First-principles data

At the r²SCAN level, Zr2Ir3Ge in R-3m shows a n(Zr 4d) per atom summed over filled states of 3.0, an occupied Zr 4d band center relative to the Fermi level of -2.76 eV, a n(Ir 5d) per atom summed over filled states of 8.0, an occupied Ir 5d band center relative to the Fermi level of -3.40 eV, a n(Ge 4s) per atom summed over filled states of 1.3 and an occupied Ge 4s band center relative to the Fermi level of -10.27 eV.
At the r²SCAN level, Ca2Ge2Si in C2/m shows a n(Ge 4s) per atom summed over filled states of 1.5, an occupied Ge 4s band center relative to the Fermi level of -8.68 eV, a n(Ge 4p) per atom summed over filled states of 3.4, an occupied Ge 4p band center relative to the Fermi level of -2.90 eV, a n(Si 3p) per atom summed over filled states of 3.2 and an occupied Si 3p band center relative to the Fermi level of -3.32 eV.
At the r²SCAN level, Eu2B5O9(OH)·H2O in P1 shows an average QTAIM charge of Eu of 1.66 e, an average QTAIM charge of H of 0.60 e, an average QTAIM charge of B of 2.43 e and an average QTAIM charge of O of -1.57 e.
At the r²SCAN+rVV10 level, La6PSe5 in C2/m shows a spectral width of the indefinite-permittivity range of 0.00 eV and an average interband ε₂ between 800 and 2500 nm of 5.3.
According to r²SCAN, Zr4Au3In in P4/mmm has a net magnetization of 0.0 μB per atom.
According to r²SCAN+rVV10, In3Bi2 in C2/c has an interband contribution to ε2 at 3 eV of 15 and an interband contribution to ε2 at 5 eV of 4.0.
According to r²SCAN+U, La3Fe4CmO12 in Pm has a total magnetization of 7 μB per formula unit and a net magnetization of 0.34 T.
According to r²SCAN+rVV10, CaIn2Sb2 in P6_3/mmc has a real part ε1 of the complex permittivity for 633 nm light of 22 and an optical dielectric constant (imaginary part, 633 nm) of 9.0.
At the r²SCAN level, HfZnGe2 in P4/nmm shows a n(Hf 5d) per atom summed over filled states of 3.3, an occupied Hf 5d band center relative to the Fermi level of -3.22 eV, a n(Zn 3d) per atom summed over filled states of 9.9, an occupied Zn 3d band center relative to the Fermi level of -8.44 eV, a n(Ge 4s) per atom summed over filled states of 1.4 and an occupied Ge 4s band center relative to the Fermi level of -9.27 eV.
According to r²SCAN, Mg2CrRh3 in Cmmm has a n(Cr 3d) per atom summed over filled states of 4.8, an occupied Cr 3d band center relative to the Fermi level of -2.16 eV, a n(Rh 4d) per atom summed over filled states of 8.6 and an occupied Rh 4d band center relative to the Fermi level of -2.41 eV.
According to r²SCAN, Sr3Ga8Al3 in Immm has a Fermi-level DOS projected onto Sr 4d orbitals (per eV per Sr atom) of 0.35, a Fermi-level DOS projected onto Ga 4s orbitals (per eV per Ga atom) of 0.060, a Fermi-level DOS projected onto Ga 4p orbitals (per eV per Ga atom) of 0.25 and a Fermi-level DOS projected onto Al 3p orbitals (per eV per Al atom) of 0.25.
According to r²SCAN, La4FeZn in C2/c has a Fermi-level DOS projected onto La 5d orbitals (per eV per La atom) of 0.87, a Fermi-level DOS projected onto La 4f orbitals (per eV per La atom) of 0.099, a Fermi-level DOS projected onto Fe 3d orbitals (per eV per Fe atom) of 0.78 and a Fermi-level DOS projected onto Zn 3d orbitals (per eV per Zn atom) of 0.011.
According to r²SCAN, Mg3MoN4 in C2/m has a bandgap (r2SCAN, SOC not included) of 2.04 eV.
According to r²SCAN, potassium barium hexanitrocuprate(II) in Fmmm has a density-of-states mass of conduction electrons of 3.0 m_0, a conduction-band effective DOS at room temperature of 1.3e+20 cm^-3, a separation between the lowest conduction band and the next one of the same spin of 0.86 eV, an energy separation to the opposite-spin conduction band minimum of 0.81 eV, a mh* of 3.7 m_0 and a density of states effective mass of holes of 8.5 m_0.
According to r²SCAN+rVV10, C22H32CdN12O10 in P-1 has a shortest Cd–O distance of 2.23 Å.
According to r²SCAN, Mg5FeRh6 in Immm has a C11 of 244 GPa, a C12 of 102 GPa, a C13 of 73.3 GPa, a C22 of 208 GPa, a C23 of 99.7 GPa and a C33 of 242 GPa.
At the r²SCAN shifted to the HSE06 gap level, LaTiSe3 in Pnma shows a long-wavelength index of refraction of 3.22, an electronic contribution to the dielectric constant of 10.4, a n(589 nm) of 3.59, a long-wavelength refractive-index anisotropy of 0.099, a birefringence at 589 nm of 0.482 and an E_onset (direct absorption, α = 1/μm) of 1.14 eV.
According to r²SCAN, YCu8Ga4 in I4/mmm has an average QTAIM charge of Y of 1.72 e, an average QTAIM charge of Cu of -0.19 e and an average QTAIM charge of Ga of -0.04 e.
At the r²SCAN level, SrLaAg2 in P4/mmm shows an interband contribution to ε2 at 3 eV of 7.0 and an interband contribution to ε2 at 5 eV of 4.8.
According to r²SCAN, Ca4MgZn5 in P4/mmm has an optical reflectivity R at 450 nm of 63 %, an optical reflectivity R at 550 nm of 58 %, an optical reflectivity R at 633 nm of 62 % and an optical reflectivity R at 650 nm of 65 %.
According to HSE, Cu2CdCl4 in P-42m has a theoretical energy gap of 2.5 eV.
At the r²SCAN level, La6MgCu in I4/mmm shows a plasma frequency of 2.79 eV, a vF,rms of 3.05 ×10⁵ m/s, a ρλ of 21.2 ×10⁻¹⁶ Ω m², a ħω_p,min of 1.44 eV, a maximum Drude plasma frequency of 3.26 eV and a figure of merit ρλ along the optimal transport axis of 15.8 ×10⁻¹⁶ Ω m².
According to r²SCAN, BaIn in Cmmm has a formation energy from the elements of -0.6 eV/atom.
At the r²SCAN level, Ba2MgAg3Sn4 in P-4m2 (remark: metallic, and in good metals electrons carry most of the heat) shows a B/G of 2.26, a longitudinal speed of sound of 3.49 km s⁻¹, a transverse wave speed cT of 1.84 km s⁻¹, an average sound velocity of 2.06 km s⁻¹, a Debye temperature of 204 K and a minimum lattice contribution to the thermal conductivity of 0.44 W/(m·K).